First-principles data

Cd2SnSeS3 (Cm) was studied in HSE06, where its theoretical band gap equals 2.46 eV.
In experiments on unstrained SrO2 (tetragonal, I4/mmm), the density is 4.71 g/cm³ (X-ray density). SrO2 (C2/c) (-0.75% biaxial strain in the (001) plane) was studied in r2SCAN, where its lattice constant a equals 7.200 Å, its lattice constant b equals 3.794 Å, its lattice constant c equals 7.486 Å, its density equals 4.426 g/cm³, its mean distance to the nearest neighbour equals 1.848 Å and its shortest distance from O to its first shell of neighbours equals 1.502 Å.
Within HSE06, MgGeSbAsO8 (Cm) is found to have a formation energy of -1.53 eV per atom.
Within PBEsol, TlTi2 (#139) is found to have a lowest optical phonon at the zone centre (negative if imaginary) of 153.0 cm⁻¹.
Within mBEEF, SnRaLi2Se4 (#121) is found to have a volume of 28.5 Å³ per atom.
ScSbSe (#129) ([001] axis strained uniaxially by +4.5%) was studied in WC, where its density of states within about 0.2 eV of the Fermi level equals 0.441 states/eV per atom.
SnZrHfS6 (#149) was studied in HSE06+D3(BJ), where its bulk modulus equals 43 GPa.
Within r2SCAN, TiScP (#129) is found to have a resistivity times mean free path, ρλ (along c) of 27.34 10⁻¹⁶ Ω m².
Within SOGGA, ZrMo3Se8 (#164) is found to have a density of states within about 0.4 eV of the Fermi level of 0.569 states/eV per atom.
Ga2CuAgO4 (#187) ((0001) plane strained biaxially by -3.6%, remaining dimensions unchanged) was studied in HSE06, where its theoretical band gap equals 1.93 eV.
WTi5 (#123) was studied in GAM, where its density of states within about 0.2 eV of the Fermi level equals 2.027 states/eV per atom.
Hg5Cd3S6Se2 (#156) was studied in HSE06, where its formation energy equals -0.42 eV per atom.